First-principles data

interstitial H in amorphous In-Sn-Zn-O with an In:Sn:Zn atomic ratio of 3:1:2, Fermi level at the conduction band minimum, against ½H2
functional: DFT (r2SCAN)
remark: a learned potential made the glass; not checked against measurements
SD of E_form over sites (charge state +1): 0.17 eV
site-to-site standard deviation of the defect formation energy (q = -1, hydride only for q = -1): 0.21 eV